First-principles data

| compound | case | method | remark | result |
|---|---|---|---|---|
| Al2O3 glass | reaction Al-O + CH3OH → Al-OCH3 + H-O of one molecule with one Al-O bond, at one 1.73 Å bond picked for a low transition state, with the attacked Al bonded to 4 O, and the leaving O to 3 Al at angles of 127° and 134° to the bond | r²SCAN+rVV10 | this method missed its lab check on reaction energies; a learned potential made the glass; other bonds change too; the search is unsure in glasses with a metal; the attacked bond doesn't fully break; includes a lasting rearrangement of the glass | energy of reaction from the separated gas molecule and glass, negative when energetically favored 0.66 eV |
| dissociation of adsorbed CH3C(CH3)NH into adsorbed CH3C(CH3)N and H on the N/Ti-terminated TiN(100) surface | - | harmonic transition-state theory on optB88-vdW//rev-vdW-DF2 | the same calculation in rev-vdW-DF2 missed its lab check on barriers | log10(k_f/s⁻¹) at 200 °C 2.9; log10(k_f/s⁻¹) at 300 °C 4.7; log10(k_f/s⁻¹) at 400 °C 6.0; log10(k_rev/s⁻¹) at 300 °C, per site at unit coverages 7.6; log10 of the reactive sticking coefficient at 300 °C -2.8 |
| nitrogen incorporated in place of oxygen in an amorphous Ga-Zn-O network (Ga-to-Zn ratio of 2 to 1) | charge +1, as N bonded to an O, with O bonded to Zn at 2.10 Å, Zn at 2.14 Å, and N bonded to Ga at 1.93 Å, Ga at 1.93 Å, Ga at 1.94 Å | r2SCAN meta-GGA | a learned potential made the glass | length of the O–N bond 1.490 Å; highest harmonic wavenumber of the defect with the host atoms frozen 833 1/cm; Bader partial charge on that oxygen -0.82 e; Bader partial charge on that nitrogen -0.98 e |
| amorphous In-Ga-Zn-O (In:Ga:Zn = 4:1:1) | H atom (neighbours In at 1.78 Å (which has 5 O); nearest O at 2.70 and 2.72 Å) at an O vacancy holding one H (charge 0; as H on metal; the missing O was bonded to 2 In, 1 Ga and 1 Zn; nearest metals Zn at 2.0 Å, In at 2.3 Å, In at 2.3 Å, Ga at 2.3 Å and Ga at 3.3 Å) | HSE06 on r²SCAN geometries | a learned potential made the glass; it may ionize in a larger cell; this form is never the stable one in HSE06 | N_s↑ − N_s↓ in the atom's PAW sphere 0.005 electrons |
| F⁻ formation from gaseous HfF(OH)3 by electron-induced ion-pair dissociation, leaving Hf(OH)3⁺ | - | r²SCAN-D4//ωB97X-D3(BJ) | not checked against measurements | thermodynamic threshold (T = 0 K) 10.06 eV |
| slab model of the orthorhombic Pca21 HfO2 (111) surface (free-standing, 5 cation layers) | polar axis c, with 4 H2O taken up on each face and 1 × (H⁺ taken off on the positive face and H⁺ added on the negative face) per 45 Å² cell | LDA on r²SCAN+rVV10 geometries | not checked against measurements; some molecules are loosely bound and turn easily; sensitive to the arrangement of H | electron potential energy in vacuum outside the positive polar surface minus that outside the negative one 0.93 eV |
| gaseous PMe2 | name: dimethylphosphorus | binary-encounter-Bethe (BEB) theory on Hartree-Fock orbitals with an ωB97M-V threshold | not checked against measurements | Maxwell-averaged electron ionisation rate coefficient ⟨σv⟩ at T_e = 2 eV 4.8e-16 m³/s; Maxwell-averaged electron ionisation rate coefficient ⟨σv⟩ at T_e = 3 eV 3e-15 m³/s; Maxwell-averaged electron ionisation rate coefficient ⟨σv⟩ at T_e = 5 eV 1.6e-14 m³/s; Maxwell-averaged electron ionisation rate coefficient ⟨σv⟩ at T_e = 10 eV 7.5e-14 m³/s |
| Al2SiO5 glass | reaction Al-O + HF → Al-F + H-O of one molecule with one Al-O bond, at one 1.8 Å bond picked as typical, with the attacked Al bonded to 4 O, and the leaving O to 1 Si and 2 Al at angles of 92° and 138° to the bond, before the molecule comes | r²SCAN+rVV10 | a learned potential made the glass | Bader charge on Al at the site of attack 2.49 e; Bader charge q(O) of the leaving atom -1.67 e |